First-principles data

Formula, Symmetry, Method, Remark, Result, experiment
ordered In0.5Ga0.5Sb, P3m1, PBEsol, -, G_VRH 24.09 GPa; VRH Young's modulus 61.50 GPa; elastic tensor component C11 79.62 GPa; elastic tensor component C12 31.44 GPa; elastic tensor component C13 23.31 GPa; elastic tensor component C33 97.82 GPa, -
GeAlAsSe, P4/mmm, PET-OMat-S (machine-learned potential), -, G_VRH 42.41 GPa; VRH Young's modulus 106.1 GPa; elastic tensor component C11 131.0 GPa; elastic tensor component C12 58.10 GPa; elastic tensor component C13 27.59 GPa; elastic tensor component C33 150.9 GPa, -
BeY3PS4, P-43m, PET-OMat-S (machine-learned potential), -, G_VRH 29.03 GPa; VRH Young's modulus 76.64 GPa; elastic tensor component C11 96.80 GPa; elastic tensor component C12 58.13 GPa; elastic tensor component C44 38.12 GPa, -
Hg2Mg4Se3Te3, P3m1, PBEsol, doubtful, G_VRH 10.91 GPa; VRH Young's modulus 30.13 GPa; elastic tensor component C11 57.36 GPa; elastic tensor component C12 40.19 GPa; elastic tensor component C13 30.74 GPa; elastic tensor component C33 61.87 GPa, -
PbB2SnO6, R-3, MACE-MPA-0 (machine-learned potential), -, G_VRH 46.43 GPa; VRH Young's modulus 122.0 GPa; elastic tensor component C11 222.0 GPa; elastic tensor component C12 79.25 GPa; elastic tensor component C13 79.79 GPa; elastic tensor component C33 115.6 GPa, -
ScAlTa2O8, P2, SevenNet-l3i5 (machine-learned potential), -, "G_VRH 76.58 GPa; VRH Young's modulus 202.8 GPa; Poisson's ratio (Voigt–Reuss–Hill average) 0.324; speed of sound (longitudinal, polycrystalline) 6.502 km s⁻¹; S-wave velocity of the polycrystalline material 3.315 km s⁻¹; Θ_D (elastic) 494.9 K", -
YCrO3, R3c, SevenNet-0 (machine-learned potential), -, "G_VRH 64.45 GPa; VRH Young's modulus 167.0 GPa; Poisson's ratio (Voigt–Reuss–Hill average) 0.295; speed of sound (longitudinal, polycrystalline) 6.404 km s⁻¹; S-wave velocity of the polycrystalline material 3.451 km s⁻¹; Θ_D (elastic) 506.8 K", -
zinc-blende ZnSe, F-43m, PBEsol, -, G_VRH 28.91 GPa; VRH Young's modulus 75.58 GPa; elastic tensor component C11 89.33 GPa; elastic tensor component C12 53.37 GPa; elastic tensor component C44 39.74 GPa, "shear modulus = 29.1 GPa, Young's modulus = 70 GPa (polycrystal, CVD), C11 = 85.9 GPa (298 K), C12 = 48.8 GPa (cubic, 293 K), C44 = 44.1 GPa (cubic ZnS structure)"